DFT results

Crystal & Symmetry & Case & Functional & Result \\
\hline
CrNi3Te4 & R3m, #160 & 120° magnetic spiral & DFT (PBEsol) & DOS within ~0.4 eV of EF 0.826 states/eV per atom; highest spin magnetic moment among all atomic sites 0.536 Bohr magnetons \\
Ba2MnPtN & P4/mmm, #123 & pressure: 4 GPa & HSE06 hybrid DFT & DOS within ~0.4 eV of EF 0.205 states/eV per atom \\
Nb8Ni3Pt & C2/m, #12 & - & r2SCAN meta-GGA & DOS within ~0.4 eV of EF 0.808 states/eV per atom; Voigt–Reuss–Hill shear modulus 67.24 GPa; isotropic Young's modulus in the Voigt–Reuss–Hill (VRH) scheme 181.2 GPa; polycrystalline Poisson's ratio ν (Hill average) 0.347; longitudinal wave velocity of the polycrystalline aggregate 5.424 km/s; speed of sound (shear waves, polycrystal) 2.625 km/s \\
Ti2PtSiGe & I4/m, #87 & - & DFT (PBEsol) & DOS within ~0.4 eV of EF 0.645 states/eV per atom; Voigt–Reuss–Hill shear modulus 93.11 GPa; isotropic Young's modulus in the Voigt–Reuss–Hill (VRH) scheme 236.9 GPa; ω_max(Γ) of the simulation cell 419.5 1/cm; relative energy vs. Pmc21 ordering 8.283 meV/atom; polycrystalline Poisson's ratio ν (Hill average) 0.272 \\